the water-solvated [TiF3(OH)(H2O)2] complex (S = 0 state in an octahedral environment) was studied in B3LYP-D4/C-PCM with 12 explicit outer waters, where its average first-shell Ti–F distance equals 1.845 angstrom, its average Ti–O(hydroxide) bond length equals 1.777 angstrom, its average titanium–water bond length equals 2.274 angstrom, its number of H-bonds donated to outer-shell waters equals 5 and its number of solute–outer water hydrogen bonds with the solute as acceptor equals 5.